{"compound": "ZrTeSe2", "space_group": "P21/m", "system": "carriers: both", "method": "HSE06 hybrid DFT", "minimum vertical separation between the two lowest conduction bands near the CBM (HSE06) [eV]": 0.45, "min[E_CB2(k) − E_CB1(k)] for k near the CBM (HSE06, up to 5 eV) [eV]": 0.45, "hole mass mh along the lowest-mass direction with the HSE06 hybrid functional [m_e]": 0.18, "HSE06 hole effective mass along the heaviest direction [m_e]": 2.51, "HSE06 hole DOS mass [m_e]": 0.96, "assured hole DOS mass mdh calculated with the HSE06 hybrid functional [m_e]": 0.96}
{"compound": "GaSiSe", "space_group": "R-3m", "system": "carriers: electrons", "method": "HSE06 hybrid DFT", "minimum vertical separation between the two lowest conduction bands near the CBM (HSE06) [eV]": 0.47, "min[E_CB2(k) − E_CB1(k)] for k near the CBM (HSE06, up to 5 eV) [eV]": 0.47}
{"compound": "ZnGeAsP", "space_group": "Cc", "system": "carriers: both", "method": "HSE06 hybrid DFT", "minimum vertical separation between the two lowest conduction bands near the CBM (HSE06) [eV]": 0.02, "min[E_CB2(k) − E_CB1(k)] for k near the CBM (HSE06, up to 5 eV) [eV]": 0.02, "hole mass mh along the lowest-mass direction with the HSE06 hybrid functional [m_e]": 0.31, "HSE06 hole effective mass along the heaviest direction [m_e]": 0.45, "HSE06 hole DOS mass [m_e]": 0.36, "assured hole DOS mass mdh calculated with the HSE06 hybrid functional [m_e]": 0.36}
{"compound": "Sr4Bi2Te", "space_group": "I-42d", "system": "carriers: both", "method": "HSE06 hybrid DFT", "minimum vertical separation between the two lowest conduction bands near the CBM (HSE06) [eV]": 0.26, "min[E_CB2(k) − E_CB1(k)] for k near the CBM (HSE06, up to 5 eV) [eV]": 0.26, "hole mass mh along the lowest-mass direction with the HSE06 hybrid functional [m_e]": 0.21, "HSE06 hole effective mass along the heaviest direction [m_e]": 0.54, "HSE06 hole DOS mass [m_e]": 0.24, "assured hole DOS mass mdh calculated with the HSE06 hybrid functional [m_e]": 0.24}
{"compound": "ZnGaF5", "space_group": "P-1", "system": "carriers: electrons", "method": "HSE06 hybrid DFT", "remark": "or more", "minimum vertical separation between the two lowest conduction bands near the CBM (HSE06) [eV]": 3}
{"compound": "LiBiSe2", "space_group": "P41212", "system": "carriers: electrons", "method": "HSE06 hybrid DFT", "minimum vertical separation between the two lowest conduction bands near the CBM (HSE06) [eV]": 0.00, "min[E_CB2(k) − E_CB1(k)] for k near the CBM (HSE06, up to 5 eV) [eV]": 0.00}
{"compound": "ZnSiCO", "space_group": "R3m", "method": "HSE06 hybrid DFT", "remark": "or more", "minimum vertical separation between the two lowest conduction bands near the CBM (HSE06) [eV]": 3}
{"compound": "Tl4CaO3", "space_group": "R-3m", "system": "carriers: both", "method": "HSE06 hybrid DFT", "minimum vertical separation between the two lowest conduction bands near the CBM (HSE06) [eV]": 0.91, "min[E_CB2(k) − E_CB1(k)] for k near the CBM (HSE06, up to 5 eV) [eV]": 0.91, "hole mass mh along the lowest-mass direction with the HSE06 hybrid functional [m_e]": 0.50, "HSE06 hole effective mass along the heaviest direction [m_e]": 1.29, "HSE06 hole DOS mass [m_e]": 2.80, "assured hole DOS mass mdh calculated with the HSE06 hybrid functional [m_e]": 2.80}